DFT results

a vacancy on the bcc Mo(321) surface (ideal bulk termination) was studied in PBEsol + transition-state theory with r²SCAN vibrations (remark: the same calculation in r2SCAN missed its lab check on pure metals' adatoms), where its log10 of the defect diffusion coefficient along [1̄11] in cm²/s at 300 °C equals -11.1, its log10 of the surface mass-transport diffusivity δD (cm³/s) at 100 °C along [1̄11] equals -31.5, its log10 of the surface mass-transport diffusivity δD (cm³/s) at 300 °C along [1̄11] equals -23.8 and its log10 of the surface mass-transport diffusivity δD (cm³/s) at 400 °C along [1̄11] equals -21.7. Within rev-vdW-DF2//r²SCAN+rVV10, tricarbonyl(trimethylenemethane)ruthenium adsorbed on a full inhibitor layer of HCOOH (bound by HCOOH + OH* → CHO2* + H2O; 4.1 per nm²), less one molecule per cell, on non-crystalline SiO₂ with 4.1 surface OH groups per square nanometer (supercell area of 1.45 nm²) (remark: not checked against measurements; one patch of a glass that a learned potential made; the slab has a lower form) is found to have a ΔE_ads for the molecularly adsorbed state (negative = stable) of -0.46 eV. Within ωB97X-D3(BJ), the product complex of the gas-phase silylation Ta(N(CH3)2)5 + SiH4 → Ta(N(CH3)2)4(SiH3) + HN(CH3)2 (singlet state) is found to have a d(H–N) for the bond formed by the reaction of 1.02 Å and a H-N Mayer bond order (bond formed by the reaction) of 0.91. Within r²SCAN, an O atom (bonded to 3 Ga; 2.92 Å from the defect) at an O vacancy (charge 0; the missing O was bonded to 2 In, 1 Ga and 1 Zn; nearest metals Ga at 1.5 Å, In at 1.9 Å, Zn at 2.0 Å, In at 2.6 Å and Ga at 3.0 Å) in a-InGaZnO (In:Ga:Zn = 3:1:2) (remark: not checked against measurements; a learned potential made the glass; with the core hole its sign may differ) is found to have an O 1s XPS binding energy shift (initial-state approximation) referenced to the mean of all O sites in the defect-free film of 0.22 eV and an O 1s binding energy shift without final-state effects, relative to the same atom in the absence of the defect of -0.12 eV. Within B2GP-PLYP-D3(BJ)//ωB97X-D3(BJ), the splitting of a free SbH₃ molecule into neutral SbH₂ and H fragments (remark: not checked against measurements) is found to have a bond dissociation energy at 0 K of 2.70 eV. Within HSE06, N on O's site in amorphous In-Zn oxide (In:Zn = 2:1) (at an O site originally bonded to Zn at 1.87 Å, In at 2.04 Å, Zn at 2.05 Å) (remark: a learned potential made the glass; not checked against measurements, and a related check on crystals missed; the RPA puts such levels lower in energy; one site in one model) is found to have a trap depth Ec − Et (+1/−1) of 0.16 eV. Within harmonic transition-state theory on rev-vdW-DF2, the reaction CH₂CH(CH₂)O* + O* → CH₂CH(CH)O* + OH* on the Rh(211) surface (remark: this method missed its lab check on barriers) is found to have a log10(kf/s⁻¹) at 200 °C, per site at unit coverages of 2.0, a log10(kf/s⁻¹) at 300 °C, per site at unit coverages of 3.9, a log10(kf/s⁻¹) at 400 °C, per site at unit coverages of 5.3 and a log10 of the reverse rate constant in s⁻¹ at 300 °C, per site at unit coverages of -0.4. Within B2GP-PLYP-D3(BJ)//ωB97X-D3(BJ), the reaction HfF₄(CO)(g) + e⁻ → HfF₄⁺(g) + CO(g) + 2e⁻ (remark: not checked against measurements) is found to have a thermochemical onset at 0 K of 14.60 eV. The aluminum-zinc pair (Al_Ga–Zn_Ga) in IGZO (space group #10) (Ga and Zn ordered in rows, charge 0, spin 1/2, about Cs symmetry, nucleus: Zn with 4 O at 1.94 to 1.99 Å, part of the defect, 2.54 Å from the atom with the most spin) was studied in HSE06 (remark: the isotropic part lacks core polarization), where its zinc-67 hyperfine interaction along the principal axis of weakest coupling equals -14.7 MHz, its intermediate-magnitude principal value of the ⁶⁷Zn hyperfine tensor equals -19.4 MHz and its largest-magnitude principal value of the ⁶⁷Zn hyperfine tensor equals -20.7 MHz. the reaction H₂O₂ + Sn(OH)₃(OIn(OH)₂(H₂O)) → In(OH)₂(OOH)(H₂O) + Sn(OH)₄ in aqueous solution (1 mol dm⁻³ in pure water, undissociated forms, no explicit solvent) was studied in r²SCAN-D4/SMD//B3LYP-D4 (remark: checked against only a few measurements), where its ΔG at 25 °C equals 10.5 kJ mol⁻¹. Within B2GP-PLYP-D3(BJ)//ωB97X-D3(BJ), the gas-phase dissociative ionization e⁻ + MoCl2Br → MoClBr⁺ + Cl + 2 e⁻ (remark: not checked against measurements) is found to have a thermochemical onset at 0 K of 12.42 eV. Within r²SCAN, an O atom (bonded to 4 In at 2.12 to 2.21 Å) in amorphous In-Ga-Zn oxide (In:Ga:Zn = 5:1:6) (defect-free, quenched sample 2) (remark: such values missed their lab check; a learned potential made the glass) is found to have a ¹⁷O QCC (C_Q) of 1.82 MHz and an asymmetry ηQ of the quadrupole coupling tensor of 0.78. the reaction Al(N(CH3)2)(Me-amd)* → Al(Me-amd)* + N(CH3)2* on Al-terminated θ-CuAl2(001) (Me-amd: N,N'-dimethylacetamidinate) was studied in harmonic transition-state theory on rev-vdW-DF2 (remark: this method missed its lab check on barriers), where its 200 °C forward rate constant, log10(k/s⁻¹) equals 6.0, its 300 °C forward rate constant, log10(k/s⁻¹) equals 7.3, its 400 °C forward rate constant, log10(k/s⁻¹) equals 8.2 and its log10 of the reverse rate constant in s⁻¹ at 300 °C, per site at unit coverages equals 7.6. The reaction N-H* + MoO2Br2 → N-MoO2Br* + HBr at a full inhibitor layer of acetylacetone (enol) (bound by Hacac + NH2* → C5H7O2* + NH3; 3.4 per nm²) on amorphous Si3N4 with 4.3 NH2 and 4.3 NH per nm² (1.16 nm² cell, gas at 10 Pa) was studied in transition-state theory on optB88-vdW//r²SCAN+rVV10 (remark: not checked against measurements; its edge-sharing tetrahedra may be unusually reactive; one patch of a glass that a learned potential made; other bonds change too; the separated products may be too high; the slab has a lower form; with estimated vibrations), where its −kB d ln k_des/d(1/T) of the gaseous product at 400 °C equals 0.54 eV and its base-10 logarithm of the product desorption rate constant in s⁻¹ at 400 °C equals 11.4. the reactant complex of the gas-phase reaction MoH2Cp2 + Si(OSiH3)3 → MoHCp2 + SiH(OSiH3)3 (doublet; second reactant: a molecular model of an E′ centre, which is a threefold Si with an unpaired electron; surface modeled: silica) was studied in ωB97X-D3(BJ), where its distance between the Mo and H atoms whose bond is broken in the reaction equals 1.68 Å, its Mo–H Mayer BO (bond cleaved in the reaction) equals 0.70, its d(Si–H) for the bond formed by the reaction equals 1.92 Å and its Si-H Mayer bond order (bond formed by the reaction) equals 0.23. the gas-phase dissociative electron attachment e⁻ + YEtCl2 → YCl2 + C2H5⁻ was studied in ωB97M-V//ωB97X-D3(BJ) (remark: not checked against measurements), where its thermochemical onset at 0 K equals 3.10 eV.